Computed values

Within r²SCAN, an In atom (bonded to 5 O; to 6 O without the defect; 2.50 Å from the defect) at an O vacancy (charge +2; the missing O was bonded to 2 In, 1 Ga and 1 Zn; nearest metals Zn at 2.2 Å, Ga at 2.3 Å, In at 2.5 Å, In at 2.5 Å and Ga at 3.2 Å) in amorphous multicomponent oxide with In, Ga and Zn cations in a mole ratio of 4:1:1 (remark: such values missed their lab check, which had only other elements; a learned potential made the glass; includes a lasting rearrangement of the glass) is found to have a ¹¹⁵In quadrupolar coupling constant C_Q of 177 MHz and a ηQ of 0.62.

Within HSE06 on r2SCAN geometries, an In atom (bonded to 5 O; 3.36 Å from the defect) at an O vacancy (charge 0; the missing O was bonded to 3 Ga; nearest metals Ga at 1.5 Å, Ga at 1.6 Å, Ga at 2.4 Å, In at 3.4 Å and Ga at 3.4 Å) in amorphous indium gallium oxide with an atomic In:Ga ratio of 1:1 (remark: such values missed their lab check, which had only other elements; a learned potential made the glass) is found to have a ¹¹⁵In quadrupolar coupling constant C_Q of 280 MHz.

Within LAK on r2SCAN geometries, an In atom (bonded to 6 O at 2.08 to 2.45 Å) in amorphous In-Ga oxide (In:Ga = 3:1) (defect-free, quenched sample 7) (remark: such values missed their lab check, which had only other elements; a learned potential made the glass; the sign means little, as η is near 1) is found to have a ¹¹⁵In quadrupolar coupling constant C_Q of -228 MHz.

Within HSE06 on r2SCAN geometries, an In atom (bonded to 5 O; 2.76 Å from the defect) at interstitial H (charge -1; as H on metal; nearest metals In at 1.9 Å, In at 2.8 Å, In at 2.8 Å, In at 3.1 Å and In at 3.5 Å) in amorphous In2O3 (remark: such values missed their lab check, which had only other elements; a learned potential made the glass; usually not the lowest form at this charge) is found to have a ¹¹⁵In quadrupolar coupling constant C_Q of 275 MHz.